3-atom In cluster on the bare TaC(100) surface, minimum-energy configuration found, non-reacted with the surface / RPBE (remark: the same calculation in r2SCAN+rVV10 missed its lab check) / energy gain per atom on clustering of isolated adatoms (positive if clustering is favourable) 0.27 eV / detachment energy of one atom to an isolated adatom 0.32 eV / cluster binding energy per atom with respect to atoms in vacuum (> 0 if bound) 1.96 eV
5-atom In cluster on the bare RuO2(110) surface, minimum-energy configuration found, non-reacted with the surface / GGA-PBEsol (remark: the same calculation in r2SCAN+rVV10 missed its lab check; the slab's magnetism may be an artefact) / energy gain per atom on clustering of isolated adatoms (positive if clustering is favourable) -0.03 eV / detachment energy of one atom to an isolated adatom -0.07 eV / cluster binding energy per atom with respect to atoms in vacuum (> 0 if bound) 3.06 eV / energy to split into supported clusters of 3 and 2 atoms -0.11 eV